DFT results

Within transition-state theory on optB88-vdW//r²SCAN+rVV10 (no better than guessing on published processes), the initial uptake of tetrakis(dimethylamido)hafnium after the inhibitor benzaldehyde (100 Pa; a layer with a one-molecule gap in each cell wherever it stays) on bare Ru(0001) versus amorphous HfO2 with 6.7 OH per nm² (precursor at 10 Pa) (remark: r2SCAN+rVV10 missed its lab check on sticking probabilities; first steps on ideal surfaces, not a film's selectivity; one patch of a glass that a learned potential made; this approach missed its lab check on selectivity; uptake on Ru(0001) is rough) is found to have a lg of the substrate-to-substrate uptake rate ratio, Ru(0001) divided by HfO2, T = 150 °C of -0.9.